DFT results

Within RPBE at r²SCAN's lattice, O at the As position in zinc-blende aluminum arsenide (charge -1, Cs symmetry) is found to have a mean distance from O to 2 Al neighbours (for the defect's O, 64-site cell, one k-point) of 1.858 Å.